The reaction Si-O + NH3 → Si-NH2 + H-O of one molecule with one Si-O bond in OSG network (SiCOH) of composition Si₂₇C₁₈O₄₅H₅₄ with 1.5 silicon atoms per CH3 group (single typical site: bond length 1.63 Å, Si under attack with 3 O and 1 C neighbors, departing O with 2 Si neighbors and a bond angle of 148°) was studied in r2SCAN+rVV10 (remark: this method missed its lab check on reaction energies; the glass is a bond-switching model), where its Gibbs free energy of reaction at 25 °C with each gas at 1 bar equals 1.08 eV, its Gibbs free energy of reaction at 400 °C with each gas at 1 bar equals 1.65 eV and its Gibbs free energy of reaction at 900 °C with each gas at 1 bar equals 2.36 eV. Within r2SCAN+rVV10, the reaction Si-H + H2S → Si-SH + H2 of one molecule with one Si-H bond in amorphous Si₄₄N₆₂H₂₆ (a model of SiN:H at 20 at.% H concentration) (one representative 1.48 Å bond, attacked Si coordinated by 2 H and 2 N, leaving H by 1 Si) (remark: this method missed its lab check on reaction energies; the glass is a bond-switching model) is found to have a reaction free energy ΔG (T = 25 °C, p = 1 bar for each gas, byproduct desorbed into the gas) of 0.25 eV, a reaction free energy ΔG (T = 400 °C, p = 1 bar for each gas, byproduct desorbed into the gas) of 0.43 eV and a reaction free energy ΔG (T = 900 °C, p = 1 bar for each gas, byproduct desorbed into the gas) of 0.61 eV. Within r2SCAN+rVV10, the reaction B-O + NH3 → B-NH2 + H-O of one molecule with one B-O bond in B- and P-doped silica glass with B:P:Si = 3:2:14 (simulated as Si₂₈B₆P₄O₇₅) (local environment of one typical 1.35 Å bond: 3 O around the attacked B, 1 B and 1 Si around the departing O, with a 149° bond angle at the latter) (remark: this method missed its lab check on reaction energies; the glass is a bond-switching model) is found to have a Gibbs free energy of reaction at 25 °C with each gas at 1 bar of 0.66 eV, a Gibbs free energy of reaction at 400 °C with each gas at 1 bar of 1.25 eV and a Gibbs free energy of reaction at 900 °C with each gas at 1 bar of 1.98 eV. The reaction Hf-N + NH3 → Hf-NH2 + H-N of one molecule with one Hf-N bond in a-Hf₂Si₂O₅N₂ (attack on Hf bonded to 5 O and 1 N at one representative 2 Å bond, leaving N bonded to 2 Si and 1 Hf, its other bonds at 100° and 139° to the attacked one) was studied in r2SCAN+rVV10 (remark: this method missed its lab check on reaction energies; a learned potential made the glass; other bonds change too; the search is unsure in glasses with a metal; the attacked bond doesn't fully break), where its Gibbs free energy of reaction at 25 °C with each gas at 1 bar equals 0.88 eV, its Gibbs free energy of reaction at 400 °C with each gas at 1 bar equals 1.57 eV and its Gibbs free energy of reaction at 900 °C with each gas at 1 bar equals 2.44 eV. Within r2SCAN+rVV10, the reaction Si-C + HF → Si-F + H-C of one molecule with one Si-C bond in hydrogenated amorphous silicon carbide (SiC:H) with 42% H (modelled as Si40C44H60) (at one 1.92 Å bond picked as typical, with the attacked Si bonded to 4 C, and the leaving C to 2 H and 2 Si at angles of 103°, 109° and 120° to the bond) (remark: this method missed its lab check on reaction energies; the glass is a bond-switching model) is found to have a Gibbs free energy of reaction at 25 °C with each gas at 1 bar of 0.42 eV, a Gibbs free energy of reaction at 400 °C with each gas at 1 bar of 1.00 eV and a Gibbs free energy of reaction at 900 °C with each gas at 1 bar of 1.77 eV. Within r2SCAN+rVV10, the reaction Si-F + HCl → Si-Cl + HF of one molecule with one Si-F bond in amorphous fluorinated silicon oxide (SiOF) with 7 at.% fluorine (simulation cell Si₃₆F₈O₆₈) (one representative 1.57 Å bond, attacked Si coordinated by 1 F and 3 O, leaving F by 1 Si) (remark: this method missed its lab check on reaction energies; the glass is a bond-switching model) is found to have a reaction free energy ΔG (T = 25 °C, p = 1 bar for each gas, byproduct desorbed into the gas) of 0.70 eV, a reaction free energy ΔG (T = 400 °C, p = 1 bar for each gas, byproduct desorbed into the gas) of 0.71 eV and a reaction free energy ΔG (T = 900 °C, p = 1 bar for each gas, byproduct desorbed into the gas) of 0.72 eV. Within r2SCAN+rVV10, the reaction Si-N + NH3 → Si-NH2 + H-N of one molecule with one Si-N bond in a-Si₂N₂O (N bound to 3 Si is displaced from Si with 1 O and 3 N ligands, at a single representative 1.69 Å bond forming Si–N–Si angles of 90° and 156°) (remark: this method missed its lab check on reaction energies; a learned potential made the glass; other bonds change too; the attacked bond doesn't fully break) is found to have a Gibbs free energy of reaction at 25 °C with each gas at 1 bar of 2.18 eV, a Gibbs free energy of reaction at 400 °C with each gas at 1 bar of 2.85 eV and a Gibbs free energy of reaction at 900 °C with each gas at 1 bar of 3.72 eV. Within r2SCAN+rVV10, the reaction Si-N + H2 → Si-H + H-N of one molecule with one Si-N bond in amorphous SiCN:H with a hydrogen content of 39 at.% (simulation cell Si₃₆N₂₂C₂₈H₅₄) (one typical site, r(Si–N) = 1.77 Å, CN of attacked Si = 1 N + 3 C, CN of leaving N = 3 Si, θ(Si–N–Si) = 113°, 119° from the reacting bond) (remark: this method missed its lab check on reaction energies; the glass is a bond-switching model) is found to have a Gibbs free energy of reaction at 25 °C with each gas at 1 bar of 1.78 eV, a Gibbs free energy of reaction at 400 °C with each gas at 1 bar of 2.25 eV and a Gibbs free energy of reaction at 900 °C with each gas at 1 bar of 2.88 eV. The reaction Si-O + H2 → Si-H + H-O of one molecule with one Si-O bond in a-HfSiO₄ (at a typical Si–O–Si linkage of 133°, breaking bond 1.62 Å, target Si bonded to 4 O, leaving O to 2 Si) was studied in r2SCAN+rVV10 (remark: this method missed its lab check on reaction energies; a learned potential made the glass; other bonds change too; the search is unsure in glasses with a metal), where its Gibbs free energy of reaction at 25 °C with each gas at 1 bar equals 1.83 eV, its Gibbs free energy of reaction at 400 °C with each gas at 1 bar equals 2.29 eV and its Gibbs free energy of reaction at 900 °C with each gas at 1 bar equals 2.90 eV. Within r2SCAN+rVV10, the reaction Mg-O + HF → Mg-F + H-O of one molecule with one Mg-O bond in a-MgSiO₃ (single site chosen for low TS energy, bond length: 1.86 Å, attacked Mg coordination: 5 O, leaving O coordination: 1 Si + 1 Mg, bond angle at that O: 148°) (remark: this method missed its lab check on reaction energies; a learned potential made the glass; the search is unsure in glasses with a metal; the molecule falls apart with no barrier; the attacked bond doesn't fully break) is found to have a Gibbs free energy of reaction at 25 °C with each gas at 1 bar of -0.43 eV, a Gibbs free energy of reaction at 400 °C with each gas at 1 bar of 0.14 eV and a Gibbs free energy of reaction at 900 °C with each gas at 1 bar of 0.87 eV. The reaction Si-C + NH3 → Si-NH2 + H-C of one molecule with one Si-C bond in silicon oxycarbide (amorphous, 9 at% C, 0 at% H, model formula Si₄₂C₁₀O₆₄) (at one 1.94 Å Si–C bond selected for a low transition-state energy, attacked Si coordinated by 3 O and 1 C, leaving C by 4 Si at 106°, 110° and 114° to that bond) was studied in r2SCAN+rVV10 (remark: this method missed its lab check on reaction energies; the glass is a bond-switching model), where its Gibbs free energy of reaction at 25 °C with each gas at 1 bar equals -0.18 eV, its Gibbs free energy of reaction at 400 °C with each gas at 1 bar equals 0.44 eV and its Gibbs free energy of reaction at 900 °C with each gas at 1 bar equals 1.23 eV. Within r2SCAN+rVV10, the reaction La-O + H2O → La-OH + H-O of one molecule with one La-O bond in a-La₂Si₂O₇ (one scissile bond of 2.16 Å selected for a low-lying transition state, with 6 O around the target La and 3 La around the leaving O, whose other bonds are at 127° and 138° to it) (remark: this method missed its lab check on reaction energies; a learned potential made the glass; other bonds change too; the search is unsure in glasses with a metal; the attacked bond doesn't fully break) is found to have a Gibbs free energy of reaction at 25 °C with each gas at 1 bar of -0.54 eV, a Gibbs free energy of reaction at 400 °C with each gas at 1 bar of 0.07 eV and a Gibbs free energy of reaction at 900 °C with each gas at 1 bar of 0.83 eV.